When MnCoNi4 [Pmm2] is calculated with r²SCAN (remark: without LO-TO splitting), the maximum zone-center phonon frequency (no LO-TO splitting) is 278 cm⁻¹.
When BaSrPb2Br8 [P-1] is calculated with r2SCAN+rVV10+SOC, the orientationally averaged effective hole mass (harmonic average) is 1.136 m_e and the enthalpy of mixing ΔH_mix from the C2/m end members SrPbBr4 and BaPbBr4 is 1.771 meV atom⁻¹.